| Compound | Space group | Method | Shear modulus [GPa] | Young's modulus [GPa] |
|---|---|---|---|---|
| In3Pd3Mg2 | No. 166 | r2SCAN meta-GGA | 30 | 80 |